Computed values

Crystal & System & Functional & Remark & out-of-plane translational kinetic energy of the H₂O group at time 17.8 fs [eV] & out-of-plane translational kinetic energy of the H₂O group at time 37.3 fs [eV] & out-of-plane translational kinetic energy of the H₂O group at time 59.8 fs [eV] & out-of-plane translational kinetic energy of the H₂O group at time 85.3 fs [eV] \\
\hline
initially bare α-quartz SiO2(0001), closed by siloxane bridges, then modified (added HF: 7.0 per nm²) & recoil ejection of H2O from the surface, kick along the outward normal to the group H2O as a whole, which has no covalent bonds to the surface and whose O lies 0.60 Å below the highest atom, 1.44 nm² cell at 0 K, one trajectory after a recoil of 0.8502 eV & r²SCAN molecular dynamics & may be off, as the trajectory didn't conserve energy well & 0.72 & 0.54 & 0.39 & 0.30 \\